Computed values

amorphous SiO2 with 4.1 OH per nm², surface O atom (bonded to Si, and to Si of the adsorbate; 0.4 Å below the adsorbate-free surface's top heavy atom) beside the adsorbed product of the step O-SiH(NMe2)2* → O-SiH(NMeCH2)* + HNMe2 (earlier: SiH(NMe2)3 binds at O-H and loses NMe2 as HNMe2), coverage 0.69 per nm² | r²SCAN+rVV10 (remark: one small patch, and a learned potential made the glass; the surface is metastable, as it has a lower form; the product may have lower forms) | oxygen–silicon bond length: 1.62 Å | distance from surface O to the bonded Si atom of the adsorbate: 1.61 Å